First-principles data

B2GP-PLYP-D3(BJ)//ωB97X-D3(BJ) gives the formation of the Zr(OH)2⁺/O⁻ ion pair in electron collisions with free ZrO(OH)2 molecules (remark: not checked against measurements) a thermochemical threshold energy at 0 K of 12.33 eV. ωB97M-V//ωB97X-D3(BJ) predicts that the gas-phase dissociative electron attachment e⁻ + InH(NH3) → InH⁻ + NH3 (remark: not checked against measurements) has a thermochemical threshold energy at 0 K of 0.10 eV. r2SCAN-D4//ωB97X-D3(BJ) predicts that the gas-phase ion-pair formation e⁻ + AlMe2(OPh) → AlMe(OPh)⁺ (rearranged) + CH3⁻ + e⁻ (remark: not checked against measurements) has a thermochemical threshold energy at 0 K of 9.76 eV. PBE0-D3(BJ)//ωB97X-D3(BJ) gives the gas-phase dissociative ionization e⁻ + BMeCl2 → BCl2⁺ + CH3 + 2 e⁻ (remark: not checked against measurements) a thermochemical threshold energy at 0 K of 11.85 eV. B2GP-PLYP-D3(BJ)//ωB97X-D3(BJ) predicts that Br⁺ fragment ion production via e⁻ + CHFBr → CHF + Br⁺ + 2e⁻ in the gas phase (remark: not checked against measurements) has a thermochemical threshold energy at 0 K of 14.48 eV. ωB97M-V//ωB97X-D3(BJ) predicts that the gas-phase dissociative electron attachment e⁻ + Al(C5Me5)Me → Al(C5Me5) + CH3⁻ (remark: not checked against measurements) has a thermochemical threshold energy at 0 K of 0.96 eV. r2SCAN-D4//ωB97X-D3(BJ) gives the gas-phase dissociative electron attachment e⁻ + TaF4(SMe) → TaF3(SMe) + F⁻ (remark: not checked against measurements) a thermochemical threshold energy at 0 K of 2.76 eV. PBE0-D3(BJ)//ωB97X-D3(BJ) predicts that the gas-phase dissociative ionization e⁻ + HfCp(NMe2) → HfCp + NMe2⁺ + 2 e⁻ (remark: not checked against measurements; a ground state's spin is unsure; the ion is taken intact, though it has a lower isomer) has a thermochemical threshold energy at 0 K of 12.46 eV. r2SCAN-D4//ωB97X-D3(BJ) gives TiCl3(NH3)⁺ formation from gas-phase TiCl4(NH3) (e⁻ + TiCl4(NH3) → TiCl3(NH3)⁺ + Cl + 2e⁻) (remark: not checked against measurements) a thermochemical threshold energy at 0 K of 10.64 eV. r2SCAN-D4//ωB97X-D3(BJ) gives the gas-phase ion-pair formation e⁻ + ReBr → Re⁺ + Br⁻ + e⁻ (remark: not checked against measurements; a ground state's spin is unsure) a thermochemical threshold energy at 0 K of 7.19 eV. ωB97M-V//ωB97X-D3(BJ) predicts that the gas-phase ion-pair formation e⁻ + BCl(OiPr) → B(OiPr)⁺ + Cl⁻ + e⁻ (remark: not checked against measurements) has a thermochemical threshold energy at 0 K of 8.09 eV. ωB97M-V//ωB97X-D3(BJ) gives the gas-phase dissociative electron attachment e⁻ + MoOBr2 → MoBr2⁻ + O (remark: not checked against measurements) a thermochemical threshold energy at 0 K of 3.91 eV. ωB97M-V//ωB97X-D3(BJ) predicts that the gas-phase ion-pair formation e⁻ + Sb(NMe2)2 → Sb(NMe2)⁺ + NMe2⁻ + e⁻ (remark: not checked against measurements) has a thermochemical threshold energy at 0 K of 8.45 eV. r2SCAN-D4//ωB97X-D3(BJ) gives the gas-phase dissociative electron attachment e⁻ + NHtBu → NtBu + H⁻ (parent molecule: tert-butylaminyl radical) (remark: not checked against measurements) a thermochemical threshold energy at 0 K of 2.90 eV. B2GP-PLYP-D3(BJ)//ωB97X-D3(BJ) predicts that the formation of the S(OH)2⁺/O⁻ ion pair in electron collisions with free SO(OH)2 molecules (parent molecule: sulfurous acid) (remark: not checked against measurements) has a thermochemical threshold energy at 0 K of 12.24 eV. r2SCAN-D4//ωB97X-D3(BJ) gives the gas-phase dissociative electron attachment e⁻ + NiF(acac) → NiF + acac⁻ (acac: acetylacetonato) (remark: not checked against measurements; an electronic state is unsure) a thermochemical threshold energy at 0 K of 1.83 eV.